Computed values

[PBEsol] La2NS (R-3m), (10-14) surface: surface energy γ = 0.68 J m-2
[r2SCAN] Na₃PtAg₂Sn₃ (Cmc2₁, no. 36): theoretical density = 7.07 g/cm^3, ΔE vs. competing phases = 69 meV atom⁻¹, cohesive energy of the solid = 2.94 eV atom⁻¹, electronic density of states at the Fermi level N(EF) = 0.31 per eV per atom
[r2SCAN] CuMg₃₀GaV₁₆O₇₂ (P3, no. 143): calculated E_gap = 0.93 eV
[r2SCAN+U+rVV10] Cs2Ni5Al2O6(AsO4)2 (P-1), (001) surface: ionization energy = 2.25 eV